First-principles data

WAlO4 (010) surface [P2_1/c, No. 14], 9.0 Å film / HISS (remark: doubtful) / theoretical E_gap: 0.49 eV